Simulation summary

Within PBE+U, CaFe2GeO6 [C2, no. 5] is found to have a magnetization M of 0.00 μ_B/atom.